DFT results

* OH-terminated amorphous SiO2 (4.1 OH nm⁻²), C atom (in C12H34N4Zr; bonded to 2 H, N and C; one of 4 alike) of reacted Zr(NEtMe)4 (turned into C12H34N4Zr (with H2 from the slab, on O)), 0.69 nm⁻² coverage: HSE06 ΔSCF on r2SCAN+rVV10 geometries (remark: its lab check passed, but had no case like this; one small patch, and a learned potential made the glass; the surface is metastable, as it has a lower form; other products may be lower) C 1s binding energy (referenced to the vacuum level of the adsorbate-free surface, calibrated to one measured line) 291.52 eV